Within r2SCAN meta-GGA, TcNi2B2 [C2/m, No. 12] is found to have a shear modulus of 117.8 GPa and a Young's modulus of 311 GPa. Ca6AuO8 [I4/mmm, No. 139] was studied in r2SCAN meta-GGA, where its shear modulus equals 65 GPa and its Young's modulus equals 163 GPa. Within r2SCAN+rVV10, KCuS [Cmcm] is found to have a shear modulus of 11 GPa and a Young's modulus of 28 GPa. germanium monoxide [P21/c, No. 14] was studied in r2SCAN+rVV10, where its shear modulus equals 25 GPa and its Young's modulus equals 58 GPa. delafossite copper scandium oxide [R-3m, No. 166] was studied in r2SCAN+U+rVV10, where its shear modulus equals 46.4 GPa and its Young's modulus equals 126 GPa. NiRhSe4 [Pca21] was studied in r2SCAN meta-GGA, where its shear modulus equals 54 GPa and its Young's modulus equals 135 GPa. CaScTe2 [P63/mmc, No. 194] was studied in r2SCAN+rVV10, where its shear modulus equals 31 GPa and its Young's modulus equals 78 GPa. VPd2 [Cmcm, No. 63] was studied in r2SCAN meta-GGA, where its shear modulus equals 67 GPa and its Young's modulus equals 178 GPa. CuFeGaRhO5 [Cmc21, No. 36] was studied in r2SCAN+U+rVV10, where its shear modulus equals 50 GPa and its Young's modulus equals 135 GPa. VNi8As2 [Immm, No. 71] was studied in GGA-PBEsol, where its shear modulus equals 62 GPa and its Young's modulus equals 168 GPa. MnFe3F10 [P1] was studied in r2SCAN+U, where its shear modulus equals 32 GPa and its Young's modulus equals 83 GPa. FeSbO4 [I41md] was studied in r2SCAN+U, where its shear modulus equals 103 GPa and its Young's modulus equals 265 GPa. Within GGA-PBEsol, Ti5SnTe3 [Cm, No. 8] is found to have a shear modulus of 39 GPa and a Young's modulus of 100 GPa. Within r2SCAN+rVV10, Na2Cd12S15 [P1] is found to have a shear modulus of 16 GPa and a Young's modulus of 42 GPa. Nb3CrZn2C [Fd-3m, No. 227] was studied in GGA-PBEsol, where its shear modulus equals 116 GPa and its Young's modulus equals 287 GPa. Within r2SCAN meta-GGA, Be2AlF7 [R-3, No. 148] is found to have a shear modulus of 30 GPa and a Young's modulus of 66 GPa. Ca2Os2O7 [P3121, No. 152] was studied in r2SCAN meta-GGA, where its shear modulus equals 82 GPa and its Young's modulus equals 210 GPa. Within r2SCAN meta-GGA, Cr2Ga2C [P63/mmc] is found to have a shear modulus of 96 GPa and a Young's modulus of 234 GPa. MnPdAl [P63/mmc, No. 194] was studied in r2SCAN meta-GGA, where its shear modulus equals 53 GPa and its Young's modulus equals 141 GPa. TiMo3B8 [P-6m2] was studied in r2SCAN meta-GGA, where its shear modulus equals 243 GPa and its Young's modulus equals 571 GPa. nickel pyrophosphate [P-31m, No. 162] was studied in r2SCAN+U, where its shear modulus equals 62 GPa and its Young's modulus equals 162 GPa. Pb5SnO8 [P2/m, No. 10] was studied in r2SCAN+rVV10, where its shear modulus equals 14 GPa and its Young's modulus equals 38 GPa. Within r2SCAN meta-GGA, Zr3B2 [P4/mbm, No. 127] is found to have a shear modulus of 86.6 GPa and a Young's modulus of 216 GPa. MnRhAl [P4/mmm, No. 123] was studied in r2SCAN meta-GGA, where its shear modulus equals 81 GPa and its Young's modulus equals 204 GPa. Within r2SCAN meta-GGA, CrFe7Be15Si [R3m] is found to have a shear modulus of 159 GPa and a Young's modulus of 356 GPa. orthorhombic dicalcium silicide was studied in r2SCAN meta-GGA, where its shear modulus equals 24 GPa and its Young's modulus equals 60 GPa. Within r2SCAN+U, lammerite (copper(II) arsenate) is found to have a shear modulus of 49 GPa and a Young's modulus of 127 GPa. Within r2SCAN+rVV10, indium bismuthide [Pnnm, No. 58] is found to have a shear modulus of 13 GPa and a Young's modulus of 35 GPa. Within r2SCAN meta-GGA, EuYBiAuO6 [P-1, No. 2] is found to have a shear modulus of 27 GPa and a Young's modulus of 75 GPa. Within r2SCAN+rVV10, Cd5MnO4(OH)7F2 [P3m1, No. 156] is found to have a shear modulus of 10 GPa and a Young's modulus of 27 GPa. Within r2SCAN meta-GGA, SrNi5 [Cmcm, No. 63] is found to have a shear modulus of 46 GPa and a Young's modulus of 121 GPa. Mn3NiCu2 [P42/mmc, No. 131] was studied in r2SCAN meta-GGA, where its shear modulus equals 68 GPa and its Young's modulus equals 172 GPa.